formula	symmetry	system	method	remark	result	lab value
Ba4ZnGaN4	I41/amd	-	r²SCAN+rVV10	-	net moment 0.00 μB per atom	-
Ag2S3(010) surface	No. 43	-	r²SCAN+rVV10	-	surface energy 0.33 J/m²	-
FeO4Sb	No. 109	-	HSE06	-	largest atomic moment 4.04 μB; magnetisation 0.00 T; lead of parallel spins over the best other order -94 meV per magnetic atom	-
BeB4	Immm	no spin	r²SCAN	-	volume 7.2 Å³ per atom	-
O6TaTlW	No. 46	temperature: 300	r²SCAN	-	lattice thermal conductivity in r2SCAN at 300 K in the best direction 1.85 W/(m K); mean lattice thermal conductivity with one isotope of each element at 300 K by the Boltzmann equation in r2SCAN 1.64 W/(m K); share of the heat-carrying phonons' scattering that is by four-phonon collisions at 300 K by the Boltzmann equation in r2SCAN 12.2 %; free path beyond which half of the heat is carried at 300 K by the Boltzmann equation in r2SCAN 3.0 nm; lattice thermal conductivity along a at 300 K by the Boltzmann equation in r2SCAN 1.85 W/(m K); lattice thermal conductivity along b at 300 K by the Boltzmann equation in r2SCAN 1.57 W/(m K)	-
Ba6O8Th	No. 225	-	r²SCAN	-	energy of formation -3.02 eV per atom	-
H3Li2Pd2	No. 65	-	r²SCAN	-	density 6.07 g/cm³; energy above competing phases 46 meV/atom; cohesive energy 2.98 eV/atom; states at Fermi level 0.21 per eV per atom	-
GeO16Ti7	No. 47	-	HSE06	without LO-TO splitting	top optical phonon 834 cm⁻¹	-
orthorhombic Co2Si(210) surface	-	-	r²SCAN	-	work function 4.81 eV	-
F6Li3U	No. 12	-	r²SCAN+U	the magnetic order is undecided	net moment 0.30 μB per atom	-
HfBi	P4/nmm	-	r²SCAN+D4	-	volume 26.7 Å³ per atom	-
dehydroxylated pyrophyllite (Al2O11Si4)	No. 2	-	r²SCAN+D4	-	shear modulus 37 GPa; Young's modulus 90 GPa	-
AlGe6Li(2-11) surface	No. 2	-	r²SCAN+rVV10	-	surface energy 1.10 J/m²	-
CTa	No. 194	-	r²SCAN+rVV10	-	shear modulus 226 GPa; Young's modulus 555 GPa	CTa (B1, Fm-3m): shear modulus 220 GPa (300 K); CTa (Fm-3m): Young's modulus 560 GPa
B4NbTi	No. 71	-	r²SCAN	-	volume 8.9 Å³ per atom	-
BiLi2S3SbSe	No. 160	-	HSE06	-	calculated band gap 1.55 eV	-
scheelite CaO4W	-	-	HSE06	-	lattice thermal conductivity in its best direction at 300 K by the Boltzmann equation in HSE06 2.41 W/(m K)	-
Ge3Pt4Sb2Te3	No. 1	-	HSE06	-	calculated band gap 0.24 eV	-
As2OSr4(110) surface	No. 139	-	r²SCAN+rVV10	-	surface energy 0.75 J/m²	-
HfLaN2	No. 166	-	r²SCAN	-	volume 14.3 Å³ per atom	-
AsSn2Te	No. 166	-	r²SCAN	-	bulk modulus 56 GPa	-
ilmenite-type CuO3V	No. 148	-	r²SCAN+U	-	Young's modulus 103 GPa	-
Ca3HfLaO14Ta3	No. 166	start: r²SCAN, carriers: holes	G0W0 from r²SCAN, with spin-orbit coupling where it matters, at 300 K	-	density-of-states mass of the holes by G0W0 2.74 mₑ	-
CN3Nb4(10-13) surface	No. 156	-	PBEsol	-	surface energy 2.15 J/m²	-
O2P	No. 160	-	r²SCAN	-	density 2.33 g/cm³; energy above competing phases 76 meV/atom; cohesive energy 4.92 eV/atom	O2P (phase not stated): density 2.54 g/cm³ (294 K, orthorhombic)
GaMgS4Sc	No. 62	non-spin-polarized	r²SCAN	-	density 3.04 g/cm³; cohesive energy 4.49 eV/atom	-
Al6B4Mo4Ru	No. 71	-	r²SCAN	-	bulk modulus 214 GPa	-
GeNa2Sn4Zn	No. 9	temperature: 300	r²SCAN	-	lattice thermal conductivity in its best direction at 300 K by the Boltzmann equation in r2SCAN 1.05 W/(m K); mean lattice thermal conductivity with one isotope of each element at 300 K by the Boltzmann equation in r2SCAN 0.99 W/(m K); share of the heat-carrying phonons' scattering that is by four-phonon collisions at 300 K by the Boltzmann equation in r2SCAN 15.0 %; free path beyond which half of the heat is carried at 300 K by the Boltzmann equation in r2SCAN 38.7 nm; lattice thermal conductivity along a at 300 K by the Boltzmann equation in r2SCAN 1.05 W/(m K); lattice thermal conductivity along b at 300 K by the Boltzmann equation in r2SCAN 0.98 W/(m K)	-
CeLaN3Sr(11-20) surface	No. 156	-	r²SCAN	-	surface energy 1.20 J/m²	-
delta-B3LaO6	-	-	Boltzmann equation in r²SCAN	-	share of the lattice thermal conductivity that is tunnelling between modes at 300 K by the Boltzmann equation in r2SCAN 10.24 %; ratio of the best direction's lattice thermal conductivity to the worst's at 300 K by the Boltzmann equation in r2SCAN 1.04; lattice thermal conductivity in its worst direction at 300 K by the Boltzmann equation in r2SCAN 5.76 W/(m K); mean width of the phonons, as a share of their frequency, in r2SCAN at 300 K 1.3 %; mean lattice thermal conductivity at 300 K by the Boltzmann equation in r2SCAN 5.89 W/(m K)	-
Sc4Hf2Tc3Al3	P-3m1	(10-10) surface	r²SCAN	-	work function 3.55 eV	-
TmBiO3	R-3	-	HSE06	-	volume 15.0 Å³ per atom	-